First-principles data

| Compound | Space group | Case | Theory | Remark | Energy of dissociatively adsorbed CH₄ with adjacent fragments, using the r²SCAN functional [eV] |
|---|---|---|---|---|---|
| Hf₂Al₄C₅(0001) | R-3m, no. 166 | - | r2SCAN | on (0001), C next to Al, H to C | 0.68 |
| Sr₄ZrO₆(11-20) | R-3c, no. 167 | - | r2SCAN | on (11−20), C next to Sr, H to O | 0.37 |
| Y6Pt2Al | Immm | (100) surface | r2SCAN | on (100), C next to Y, H to Pt and Y | -1.17 |
| YMgAu(11-20) | P-62m, no. 189 | - | r2SCAN | on the Y2Mg side of (11−20), next to Y | -0.71 |
| Ti₅Ta(10-10) | P-62m, no. 189 | - | r2SCAN | on (10−10), C next to Ti, H to Ta and Ti | -0.98 |
| Hf₃Ni₅(001) | Cmcm, no. 63 | - | r2SCAN | on the Ni side of (001), next to Hf and Ni | -1.09 |
| MnCo₂Ga₄(01-15) | R-3m, no. 166 | - | r2SCAN | on (01−15), C next to Ga, H to Co and Mn | 0.46 |
| rock-salt HfC | Fm-3m | (100) surface | r2SCAN | on (100), C next to Hf, H to C | 0.77 |
| YMgRhIn₃(211) | Pmma, no. 51 | - | r2SCAN | on (211), C next to Rh, H to Rh and Y | 0.18 |
| Mg₂RhZn₃(10-11) | R-3m, no. 166 | - | r2SCAN | on (10−11), C next to Zn, H to Rh | -0.34 |
| Mn5PdS8 | F-43m | (100) surface | r2SCAN | on the MnS2 side of (100), C next to Mn, H to S | 1.60 |
| SrO3 | Aea2 | (100) surface | r2SCAN | on (100), next to O | -1.57 |
| YAl₂Ge₂(10-12) | P-3m1, no. 164 | - | r2SCAN | on (10−12), C next to Y, H to Ge | 0.91 |
| LaZn₃Si(112) | I4mm, no. 107 | - | r2SCAN | on the Si side of (112), C next to La, H to Si | 0.99 |
| SrCu₄Sn₂(100) | I4/mcm, no. 140 | - | r2SCAN | on (100), C next to Cu and Sr, H to Cu | 0.48 |
| inverse spinel NiFe2O4 | Imma | (110) surface | r2SCAN | on (110), C next to Fe, H to O | 0.03 |
| PrIrGe | Pnma | (101) surface | r2SCAN | on (101), C next to Pr, H to Ir | 0.14 |
| YHgIn(10-12) | P6₃mc, no. 186 | - | r2SCAN | on the In side of (10−12), C next to In and Y, H to Hg and Y | -0.27 |
| MgTi4N5 | Immm | (010) surface | r2SCAN | on (010), C next to Ti, H to N | 0.90 |
| MnFe3Al4 | P4/mmm | (104) surface | r2SCAN | on (104), C next to Al and Mn, H to Mn | 0.11 |
| hcp Dy(0001) | P6₃/mmc, no. 194 | - | r2SCAN | on (0001) | -1.29 |
| Cu₂CdGeTe₃S(010) | Cm, no. 8 | - | r2SCAN | on (010), C next to Cd and Cu, H to Cu and Te | 1.26 |
| AgAl₃As₂Te₂(114) | P-4m2, no. 115 | - | r2SCAN | on (114), C next to Al, H to As | 0.47 |
| MgZr₃N₄(100) | I4/mmm, no. 139 | - | r2SCAN | on (100), C next to Zr, H to N | 0.70 |
| ordered Hf₀.₂Zr₀.₈N(01-12) | R-3m, no. 166 | - | r2SCAN | on (01−12), C next to Zr, H to N | -0.20 |
| Hf3Ni3Sb4 | I-43d | (110) surface | r2SCAN | on (110), C next to Hf, H to Hf and Ni | -0.31 |
| SrCu₄Al₂(100) | I4/mcm, no. 140 | - | r2SCAN | on (100), C next to Al and Sr, H to Cu and Sr | -0.45 |
| FeCuAl | P4/nmm | (110) surface | r2SCAN | on (110), C next to Al, Cu and Fe, H to Fe | 0.41 |
| LaPt₃Se₄(211) | Pm-3n, no. 223 | - | r2SCAN | on (211), nearest to Pt | -0.18 |
| Mn3InC | Pm-3m | (100) surface | r2SCAN | on the Mn2C side of (100), next to Mn | 0.89 |
| Ba₆In₇O₁₆(100) | I-43d, no. 220 | - | r2SCAN | on the BaO2 side of (100), C next to Ba and In, H to O | -0.39 |
| DyPd₄Si₃(102) | P4/mmm, no. 123 | - | r2SCAN | on (102), nearest to Dy and Si | 0.71 |